| Crystal | Symmetry | Case | Functional | Remark | Formation energy [eV] |
|---|---|---|---|---|---|
| Mg-Hf-Rh-Zn compound MgHfRh4Zn2 | P4/mmm, tetragonal | Va(Zn)^0 defect (site 2 of 2), 32-atom cell, from the pure elements | r²SCAN | - | 3.03 |
| zirconium tungsten silicide (Zr2WSi2) | P4/mbm, tetragonal | Va(Zr)^0 defect, 30-atom cell, from the pure elements | r2SCAN+SOC | doubtful: it includes the strain energy of another functional's geometry | 4.75 |
| Ta-Al compound TaAl | P63/mmc, hexagonal | Va(Ta)^0 defect, 36-atom cell, Ta-rich | r²SCAN | - | 3.57 |
| Zr-Pt-Zn compound ZrPt5Zn4 | P4/mmm, tetragonal | Va(Pt)^0 defect (site 2 of 3), 40-atom cell, from the pure elements | r2SCAN+rVV10+SOC | doubtful: it includes the strain energy of another functional's geometry | 2.45 |
| SrCaY4S8 | R3m | neutral S vacancy (next to 1 Sr and 3 Y), 28-atom cell, from the pure elements | r²SCAN | - | 5.18 |
| Hf3AuCu2Zn3 | P31m | neutral Zn vacancy, 27-atom cell, from the pure elements | HSE06 | doubtful: it includes the strain energy of another functional's geometry | 2.08 |
| TaNbP2 | Pc | neutral Ta-on-P antisite (site 2 of 2), 32-atom cell, from the pure elements | vdW-DF3-opt2 | doubtful: it includes the strain energy of another functional's geometry | 5.46 |
| CaPt4Ag | F-43m | neutral Pt vacancy, 24-atom cell, from the pure elements | BEEF-vdW | doubtful: it includes the strain energy of another functional's geometry | 1.45 |
| Ba-Mg-Zn compound Ba3Mg2Zn | P4/mmm, tetragonal | Zn(i)^0 defect, 24-atom cell, from the pure elements | mBEEF | doubtful: it includes the strain energy of another functional's geometry | 0.25 |
| Cu-Zn compound Cu3Zn | C2/m, monoclinic | Va(Cu)^0 defect (site 3 of 3), 32-atom cell, Zn-rich | r2SCAN+D3(BJ)-ATM | - | 0.93 |
| RbAgBr3 | I4/m | neutral Ag vacancy (site 1 of 2), 30-atom cell, from the pure elements | HSE06 | doubtful: it includes the strain energy of another functional's geometry | 1.71 |
| potassium actinium chloride (KAcCl4) | P4/mmm, tetragonal | K(Ac)^0 defect, 24-atom cell, from the pure elements | GGA-PBEsol | - | 7.97 |
| Au-Cu-In compound AuCu2In | I-4m2, tetragonal | Va(In)^0 defect, 36-atom cell, from the pure elements | PET-OMat-S (machine-learned potential) | - | 1.02 |
| MgZnS2 | I-42d | neutral S vacancy, 32-atom cell, from the pure elements | HSE06 | doubtful: it includes the strain energy of another functional's geometry | 4.13 |
| Sr-Ir-Sn compound Sr3Ir4Sn4 | I-42m, tetragonal | Va(Sr)^0 defect, 33-atom cell, from the pure elements | MACE-MPA-0 (machine-learned potential) | - | 1.97 |
| RuIn2 | P4/mmm | neutral In vacancy, 24-atom cell, In-rich | r2SCAN+D3(BJ) | - | 2.42 |